DFT results

[HSE06] Nb2CN in Cmc21, (110) surface, 12.4 Å film: workfunction = 2.84 eV
[PBEsol] Sc6Te3SeS2 in C2/m, (010) surface, 5.8 Å film: near-Fermi-level density of states (DOS, window half-width ≈ 0.2 eV) = 0.637 states/eV per atom
[MGGAC] CaMgAuIn in Cmc21, (010) surface, 15.6 Å film: workfunction = 2.89 eV
[r2SCAN] intermetallic VW8 in I4/mmm: near-Fermi-level density of states (DOS, window half-width ≈ 0.2 eV) = 0.381 states/eV per atom
[MS0] Zr4Ta2C5 in C2/m, (010) surface, 9.7 Å film (remark: doubtful: it includes the strain energy of another functional's geometry): surface formation energy = 3.88 J/m²
[PBEsol] Br5ClKV2 in Cm: computed bandgap energy = 0.00 eV
[PBEsol] ordered InP0.2As0.4Sb0.4 in I-4m2: formation energy from the elements = -0.12 eV atom⁻¹
[r2SCAN] BeCd3Se3Te in R3m: computed bandgap energy = 1.43 eV
[r2SCAN] intermetallic Ba4Ag3Cu in Pmm2, V(Ba)^{0} (next to 7 Ag), 32-atom cell: near-Fermi-level density of states (DOS, window half-width ≈ 0.4 eV) = 0.714 states/eV per atom
[r2SCAN] PtNiCu2 in P4mm (remark: doubtful): Debye temperature derived from elastic moduli = 325.8 K
[PET-OMat-S (machine-learned potential)] cadmium oxide (CdO) in Pmmn, V(O)^{0} (site 1 of 2), 24-atom cell, Cd-rich: defect formation enthalpy ΔHf = 0.70 eV
[HSE06] intermetallic Y2Rh2Zn(010) slab in C2/c, 10.6 Å film: computed bandgap energy = 0.00 eV
[rMS-RPBEl] intermetallic NpPt(010) slab in Cmcm, 5.1 Å film: net magnetic moment μ = 2.03 μB per atom
[HSE06] wadsleyite (Mg2SiO4) in Imma, Sb substituting for Si, 1 in 4: unit cell dimension a = 5.741 Å, cell length b = 11.87 Å, c-axis lattice parameter = 8.340 Å, mean distance between the dopant and its 4 nearest neighbours = 1.976 Å, relative change in volume per atom = 5.656 %
[AM05] titanium zinc germanide (Ti2ZnGe3) in Amm2, (010) surface plane, 5.5 Å film (remark: doubtful: the cells may differ in a second way, such as a distortion that only some of them made, so their differences needn't come from the stated change): workfunction = 4.07 eV
[PBEsol] intermetallic NiAgCu2(11-20) slab in R3m, 6.6 Å film: mean NN distance = 2.441 Å, slab thickness between the outermost nuclei = 5.912 Å, shortest interatomic distance = 2.274 Å
[r2SCAN] intermetallic WMoRuNi in Pmm2, Fe(Mo), 1 in 8: unit cell dimension a = 2.732 Å, cell length b = 4.311 Å, c-axis lattice parameter = 4.666 Å, mean distance between the dopant and its 12 nearest neighbours = 2.623 Å, relative change in volume per atom = -1.076 %
[LDA] ordered Zr3Ga0.5Al0.5 in P-6m2, V(Zr)^{0} (site 1 of 2), 24-atom cell: near-Fermi-level density of states (DOS, window half-width ≈ 0.4 eV) = 0.997 states/eV per atom
[vdW-DF3-opt2] copper zinc oxide (Cu2ZnO3) in Pmmn, (100) surface plane, 7.8 Å film: EA = 4.92 eV
[PBEsol] intermetallic Sr3Au2Sn(110) slab in P4/mmm, 8.0 Å film: mean NN distance = 3.212 Å, slab thickness between the outermost nuclei = 5.539 Å, shortest interatomic distance = 3.064 Å
[PBEsol] Mg5AgIn4 in P4/mmm, neutral Ag vacancy, 40-atom cell (remark: doubtful): near-Fermi-level density of states (DOS, window half-width ≈ 0.4 eV) = 0.352 states/eV per atom
[r2SCAN+D3(BJ)-ATM] vanadium silver gallium carbide (V4AgGaC2) in P-6m2: computed bandgap energy = 0.00 eV
[PET-OMAD-S (machine-learned potential)] Pt4Zn3Au in Fmm2: B0 = 190 GPa
[PBEsol] CuAu-type IrNb, In(Nb), 1 in 16: substitution energy E_sub = 1.05 eV